Calculated properties

Within DFT-r2SCAN, CdMoTeO6 [P-421m] is found to have an electronic permittivity of 4.46.
Bi2Si3O9 [P63/m] was studied in DFT-HSE06, where its electronic permittivity equals 3.20, its lowest optical vibration at Γ equals 63 cm⁻¹ and its highest vibration at Γ, with the longitudinal shift equals 1107 cm⁻¹.
Within DFT-HSE06, wolframite-type ScNbO4 [P2/c] is found to have an electronic permittivity of 4.57, a lowest optical vibration at Γ of 141 cm⁻¹ and a highest vibration at Γ, with the longitudinal shift of 868 cm⁻¹.
Within DFT-r2SCAN, Ca7MgPt24O48 (calcium magnesium platinum oxide) [Cmmm] is found to have an electronic permittivity of 10.89, a lowest optical vibration at Γ of 61 cm⁻¹ and a highest vibration at Γ, with the longitudinal shift of 728 cm⁻¹.